- ScCr6Ge6 (P6/mmm), (10-11) surface, 7.6 Å film: r²SCAN (remark: doubtful: the cells may be in different spin or electronic states, so their differences needn't come from the stated change) electronic density of states near the Fermi level (within about 0.2 eV) 0.568 states/eV per atom
- Au4GaSnSb2 (I4/mmm, no. 139), (100) slab, thickness t = 11.2 Å: HSE06 electronic density of states near the Fermi level (within about 0.2 eV) 0.369 states/eV per atom
- ZrAg5 (P4/mmm, no. 123), (110) slab, thickness t = 6.2 Å: PBEsol electronic density of states near the Fermi level (within about 0.2 eV) 0.532 states/eV per atom
- ScFeC2 (P4/nmm, no. 129): r²SCAN+rVV10 electronic density of states near the Fermi level (within about 0.2 eV) 0.405 states/eV per atom, degree of spin polarisation around E_F -24.13 %, largest single-site spin moment (m_max) 2.069 μB
- NiSi2 (Fm-3m), (311) surface, 19.5 Å film: LDA electronic density of states near the Fermi level (within about 0.2 eV) 0.268 states/eV per atom
- PtAu (Cmmm, no. 65): r²SCAN electronic density of states near the Fermi level (within about 0.2 eV) 0.532 states/eV per atom, average electron speed at the Fermi level 7.399 10⁵ m/s
- HfNb2N (P4/nmm), (100) surface, 4.9 Å film: r²SCAN electronic density of states near the Fermi level (within about 0.2 eV) 0.687 states/eV per atom
- PtNi3 (I4/mmm, no. 139), (100) slab, thickness t = 3.6 Å: r²SCAN+rVV10 electronic density of states near the Fermi level (within about 0.2 eV) 1.200 states/eV per atom, degree of spin polarisation around E_F -70.98 %, largest single-site spin moment (m_max) 0.989 μB
- YIrSi3 (I4mm, no. 107): HSE06 electronic density of states near the Fermi level (within about 0.2 eV) 0.218 states/eV per atom
- rock-salt indium monoselenide (Fm-3m, no. 225): r²SCAN electronic density of states near the Fermi level (within about 0.2 eV) 0.486 states/eV per atom, average electron speed at the Fermi level 8.423 10⁵ m/s
- Au2InSn, (11-20) film, around 8 Å in thickness, indices relative to the ordered structure's axes, outermost In exchanged for Bi: r²SCAN electronic density of states near the Fermi level (within about 0.2 eV) 0.407 states/eV per atom
- VCr7 (I4/mmm, no. 139), (100) slab, thickness t = 8.0 Å: r²SCAN electronic density of states near the Fermi level (within about 0.2 eV) 0.870 states/eV per atom
- SrY4In5 (P4/mmm), (101) surface, 11.1 Å film: HSE06 (remark: doubtful) electronic density of states near the Fermi level (within about 0.2 eV) 0.602 states/eV per atom
- Ag4CuIn (P3m1, no. 156), (11-20) slab, thickness t = 5.9 Å: HSE06 (remark: doubtful) electronic density of states near the Fermi level (within about 0.2 eV) 0.308 states/eV per atom
- LaSnSe (P4/nmm, no. 129), (100) slab, thickness t = 8.4 Å: r²SCAN+SOC electronic density of states near the Fermi level (within about 0.2 eV) 0.328 states/eV per atom
- NiSbTe (P213), (001) surface, 6.3 Å film: PBEsol electronic density of states near the Fermi level (within about 0.2 eV) 0.792 states/eV per atom